RbTlIn2Cl4 [P2/m] by DD-RSH-CAM => calculated bandgap 3.70 eV